FeOCl-type ZrNCl
functional: G₀W₀@r2SCAN
computed smallest vertical QP gap minus fundamental QP gap (G₀W₀ without e–h interaction): 0.00 eV

Sr(SCN)₂ (#15)
functional: G₀W₀@r2SCAN
computed smallest vertical QP gap minus fundamental QP gap (G₀W₀ without e–h interaction): 0.08 eV

K2Li14Zr3O14 (Immm)
functional: G₀W₀@r2SCAN
computed smallest vertical QP gap minus fundamental QP gap (G₀W₀ without e–h interaction): 0.01 eV

scheelite-type NaIO4 (I41/a)
functional: G₀W₀@r2SCAN
computed smallest vertical QP gap minus fundamental QP gap (G₀W₀ without e–h interaction): 0.02 eV

Ca2P2S6 (P21/c)
functional: G₀W₀@r2SCAN
computed smallest vertical QP gap minus fundamental QP gap (G₀W₀ without e–h interaction): 0.04 eV

RbNa₂BP₂ (#139)
functional: G₀W₀@r2SCAN
computed smallest vertical QP gap minus fundamental QP gap (G₀W₀ without e–h interaction): 0.00 eV

anti-Ruddlesden-Popper Sr4P2O (I4/mmm)
functional: G₀W₀@r2SCAN
computed smallest vertical QP gap minus fundamental QP gap (G₀W₀ without e–h interaction): 0.07 eV

K2ZnI4 (P21)
functional: G₀W₀@r2SCAN
computed smallest vertical QP gap minus fundamental QP gap (G₀W₀ without e–h interaction): 0.00 eV

SrBi₂O₆ (#162)
functional: G₀W₀@r2SCAN
computed smallest vertical QP gap minus fundamental QP gap (G₀W₀ without e–h interaction): 0.21 eV

Ba2NH (R-3m)
functional: G₀W₀@r2SCAN
computed smallest vertical QP gap minus fundamental QP gap (G₀W₀ without e–h interaction): 0.27 eV

CsRbH₂ (#166)
functional: G₀W₀@r2SCAN
computed smallest vertical QP gap minus fundamental QP gap (G₀W₀ without e–h interaction): 0.04 eV

BIBO (BiB₃O₆)
functional: G₀W₀@r2SCAN
computed smallest vertical QP gap minus fundamental QP gap (G₀W₀ without e–h interaction): 0.62 eV

Ca₂PO₃N (#62)
functional: G₀W₀@r2SCAN
computed smallest vertical QP gap minus fundamental QP gap (G₀W₀ without e–h interaction): 0.00 eV

Li₃Sc₃Te₂O₁₂ (#146)
functional: G₀W₀@r2SCAN
computed smallest vertical QP gap minus fundamental QP gap (G₀W₀ without e–h interaction): 0.24 eV

BaB₄O₇ (#5)
functional: G₀W₀@r2SCAN
computed smallest vertical QP gap minus fundamental QP gap (G₀W₀ without e–h interaction): 0.19 eV

calcite LuBO₃
functional: G₀W₀@r2SCAN
computed smallest vertical QP gap minus fundamental QP gap (G₀W₀ without e–h interaction): 0.37 eV

BaBi2O6 (P-31m)
functional: G₀W₀@r2SCAN
computed smallest vertical QP gap minus fundamental QP gap (G₀W₀ without e–h interaction): 0.07 eV

(NH4)2(Br3)Br (P2221)
functional: G₀W₀@r2SCAN
computed smallest vertical QP gap minus fundamental QP gap (G₀W₀ without e–h interaction): 0.00 eV

Y₂O₂BrCl (#160)
functional: G₀W₀@r2SCAN
computed smallest vertical QP gap minus fundamental QP gap (G₀W₀ without e–h interaction): 0.38 eV

RbLaO₂ (#166)
functional: G₀W₀@r2SCAN
computed smallest vertical QP gap minus fundamental QP gap (G₀W₀ without e–h interaction): 0.00 eV

rock salt BaO (#225)
functional: G₀W₀@r2SCAN
computed smallest vertical QP gap minus fundamental QP gap (G₀W₀ without e–h interaction): 0.00 eV

K₄CdZnS₄ (#23)
functional: G₀W₀@r2SCAN
computed smallest vertical QP gap minus fundamental QP gap (G₀W₀ without e–h interaction): 0.00 eV

NaGeCl3 (R3c)
functional: G₀W₀@r2SCAN
computed smallest vertical QP gap minus fundamental QP gap (G₀W₀ without e–h interaction): 0.04 eV

K2SnGeF6 (Pm)
functional: G₀W₀@r2SCAN
computed smallest vertical QP gap minus fundamental QP gap (G₀W₀ without e–h interaction): 0.08 eV